{"formula": "N-doped Pca2₁ ZrO₂ with N substituting on 3.12% of the anion sublattice and compensating O vacancies on 1.56% of O sites", "case": "Zr₃₂O₆₁N₂ cell, energetically most favorable orientation of this phase when held to the polar phase's (111) plane at +2% equibiaxial strain", "xc": "r²SCAN+rVV10", "remark": "not checked against measurements", "shortest edge of the pseudocubic cell [Å]": 5.110, "middle edge of the pseudocubic cell [Å]": 5.126, "longest edge of the pseudocubic cell [Å]": 5.311}
{"formula": "dehydrated amorphous SiO₂ surface exposing strained silicon atoms and bearing 1.4 free OH groups per square nanometer", "case": "C atom (bonded to 3 H and C; one of 3 alike) of intact adsorbed (2,4-dimethylpentadienyl)(ethylcyclopentadienyl)ruthenium, adsorbate coverage of 0.69 per nm²", "xc": "HSE06 ΔSCF on r²SCAN+rVV10 geometries", "remark": "not checked against measurements; one small patch, and a learned potential made the glass; the surface is metastable, as it has a lower form", "core-level C 1s binding-energy shift (relative to C bonded to 3 H and C in gaseous Ru(EtCp)(dmpd), C-C 1.50 Å) [eV]": 1.10}
{"formula": "amorphous Ga-Zn oxide (Ga:Zn = 2:1)", "case": "O atom (of those within 4 Å) whose 1s level changes most at an O vacancy holding two H (charge 0)", "xc": "HSE06 ΔSCF on r²SCAN geometries", "remark": "not checked against measurements; a learned potential made the glass", "core-level O 1s binding-energy shift (relative to its element's mean in the defect-free film, mean over 8 sites) [eV]": 0.08, "core-level O 1s binding-energy shift (relative to its element's mean in the defect-free film, lowest of 8 sites) [eV]": -0.43, "core-level O 1s binding-energy shift (relative to its element's mean in the defect-free film, highest of 8 sites) [eV]": 0.50, "scatter (1σ) of the core-level O 1s binding-energy shift (over 8 sites) [eV]": 0.33}
{"formula": "amorphous InGaZnO4 with 6.9 OH per nm²", "case": "surface O atom (bonded to Zn and Ga, and to Ta of the adsorbate; 0.6 Å below the adsorbate-free surface's top heavy atom) beside the adsorbed product of the step O-Ta(NMe2)4* + H2O → O-Ta(NMe2)3(OH)* + HNMe2 (earlier: Ta(NMe2)5 binds at O-H and loses NMe2 as HNMe2), coverage 0.86 per nm²", "xc": "HSE06 ΔSCF on r²SCAN+rVV10 geometries", "remark": "its lab check passed, but had no case like this; one small patch, and a learned potential made the glass; the surface is metastable, as it has a lower form; the product may have lower forms", "core-level O 1s binding energy (from the vacuum level of the adsorbate-free surface, calibrated to one measured line) [eV]": 534.85, "core-level O 1s binding-energy shift (relative to the substrate's own line) [eV]": 0.31}